Simulation summary

At the r2SCAN on HSE06 geometries level, interstitial W in diamond cubic Si [Fd-3m] (charge +1, spin 1/2, about C3v symmetry, nucleus: W with 10 Si at 2.43 to 2.79 Å, part of the defect and with the most spin) (remark: transition-metal guests' couplings missed their lab check; sensitive to the k-mesh; rough, as it's sensitive to the k-mesh; the orbital term is left out, and may be large; the isotropic part lacks core polarization; in a test radical the isotropic part was over 25% off the all-electron value) shows an axial hyperfine parameter b for ¹⁸³W (with A∥ = a + 2b) of 5.10 MHz.

According to r2SCAN, an O atom (bonded to 3 Ga; 2.74 Å from the defect) at an O vacancy holding one H (charge -1; as H on metal; the missing O was bonded to 4 Ga; nearest metals Ga at 1.2 Å, Ga at 1.5 Å, Ga at 3.2 Å, Ga at 3.4 Å and Ga at 3.4 Å) in amorphous Ga2O3 (remark: such values missed their lab check; a learned potential made the glass; metals trap two of the electrons, and in HSE06 such forms are almost never as stable as charge +1) has a ¹⁷O C_Q of 5.48 MHz and a η (EFG) of 0.79.

According to HSE06, the vacancy-titanium pair (V(N)–Ti(Si)) in beta-Si3N4 (charge -2, spin 1/2, on the N site with 3 Si at a mean 1.74 Å, about Cs symmetry, nucleus: Si with 4 N at 1.68 to 1.75 Å, 3.29 Å from the atom with the most spin) (remark: the isotropic part lacks core polarization) has an isotropic ²⁹Si hyperfine parameter A_iso of -26.1 MHz and an anisotropic ²⁹Si hyperfine constant b (A∥ = a + 2b) of -1.57 MHz.

At the rev-vdW-DF2//r2SCAN+rVV10 level, the reaction RuCp2 → C10H9Ru* + H* (by C-H scission; RuCp2 = bis(cyclopentadienyl)ruthenium) on TiN(111) covered by a complete O layer continuing the N sublattice, with H on one third of the O atoms (A = 0.93 nm² per cell) (remark: not checked against measurements) shows a reaction energy to the adsorbed products, relative to the separated reactants of 1.07 eV.

At the rev-vdW-DF2//r2SCAN+rVV10 level, the reaction O-H* + Hf(NEtMe)4 → O-Hf(NEtMe)3* + HNEtMe (Hf(NEtMe)4 = tetrakis(ethylmethylamido)hafnium) at a full inhibitor layer of trimethoxy(propyl)silane (bound by Si(nPr)(OMe)3 + H* → SiC5H13O2* + CH4O; 2.5 per nm²), less one molecule per cell, on amorphous HfO2 with 6.7 OH/nm² (A = 1.19 nm² per cell) (remark: not checked against measurements; crowded by its periodic images; one patch of a glass that a learned potential made) shows an activation barrier from the adsorbed state of 1.47 eV.

According to r2SCAN+rVV10, a 3-atom Pd cluster on Ru(0001), with a quarter layer of O in hcp hollows (2×2) (remark: the slab's magnetism may be an artefact; this method missed its lab check; reactions weren't searched for, so a lower one may exist) has an energy of the configuration with broken surface bonds relative to the lowest-energy intact one of -0.27 eV.

According to r2SCAN with semicore states, an O atom (bonded to 2 Ga and 1 Zn at 1.82 to 2.12 Å) in non-crystalline InGaZnO4 formed by cooling at 270 kelvin per picosecond (defect-free quenched configuration #7) (remark: such values missed their lab check; a learned potential made the glass) has a ¹⁷O C_Q of 5.18 MHz.

At the scalar-relativistic ωB97M-V level, an isolated pair of neutral Sr and Lu atoms (lowest electronic state found, spin-unrestricted) (remark: unlike r2SCAN's) shows a number of excess majority-spin electrons at a distance of 0.5 Å of 1 and a number of excess majority-spin electrons at a distance of 0.6 Å of 1.